Computed values

With LAK on r2SCAN geometries, we obtain for an O atom (bonded to 2 In and 1 Zn; 3.10 Å from the defect) at an O vacancy holding two H (charge 0; as two H on metals; the missing O was bonded to 3 In and 1 Ga; nearest metals Ga at 1.9 Å, In at 2.3 Å, In at 2.4 Å, In at 2.8 Å and In at 3.6 Å) in low-density a-InGaZnO₄ (ρ = 5.53 g/cm³) (remark: such values missed their lab check; a learned potential made the glass; includes a lasting rearrangement of the glass) an oxygen-17 quadrupolar coupling C_Q of 3.70 MHz.